DFT results

With PBEsol, we obtain for a neutral Ru vacancy (14-fold site) in Ru5Si3 in P63/mcm (32-atom cell) a DOS within ~0.4 eV of E_F of 0.690 states/eV per atom.
With r2SCAN, we obtain for a neutral Si-site vacancy (V_Si) in tantalum silicide (Ta₃Si₂) in P4/mbm (30-atom cell) a DOS within ~0.4 eV of E_F of 0.421 states/eV per atom.
With WC, we obtain for SnGePb₅Si in P222 a DOS within ~0.4 eV of E_F of 0.250 states/eV per atom.
With r2SCAN, we obtain for ordered SrZn₂In₀.₅Al₁.₅ in P-4m2 a DOS within ~0.4 eV of E_F of 0.356 states/eV per atom.
With MVS, we obtain for zirconium bismuth antimonide (Zr₆BiSb) in Pm-3 a DOS within ~0.4 eV of E_F of 1.238 states/eV per atom.
Calculations on intermetallic LaPt₄Zn₂Al in R-3m with r2SCAN+SOC yield a DOS within ~0.4 eV of E_F of 0.421 states/eV per atom.
With GAM, we obtain for a Sn-on-Pb substitution (Sn_Pb) in intermetallic La₂Pd₂Pb in P4/mbm (1 in 6) a DOS within ~0.4 eV of E_F of 0.749 states/eV per atom.
With PBEsol, we obtain for Cl substituting for O (6-fold site) in Sr6NbO8 in I4/mmm (1 in 16) a DOS within ~0.4 eV of E_F of 0.401 states/eV per atom.